Simulation summary

| compound | space group | system | functional | remark | cell spin magnetic moment [μB] | maximum spin magnetic moment on a single atom [μB] |
|---|---|---|---|---|---|---|
| cubic Au<sub>3</sub>Se<sub>4</sub>V | P-43m | substitutional chlorine impurity at the selenium site (Cl<sub>Se</sub>), 1 in every 16 substituted | AM05 | - | 1 | 1.136 |
| monoclinic HfS<sub>2</sub>Se<sub>2</sub>Sn | C2/m | substitutional antimony impurity at the tin site (Sb<sub>Sn</sub>) (next to 4 S and 2 Se), 1 in every 4 substituted | r2SCAN+rVV10 | doubtful: the moment doesn't fit the electron count, so bands are partly filled on this k-mesh | 0.556 | 0.088 |
| SnGe2SiSe8 | P-4 | As substituting for Se (next to 1 Ge and 1 Si), 1 in 16 | r2SCAN+D3(BJ) | - | 1 | 0.388 |
| indium monoarsenide | - | substitutional niobium impurity at the indium site (Nb<sub>In</sub>), 6.25% Nb-doped | DFT-r2SCAN | - | 1.926 | 1.241 |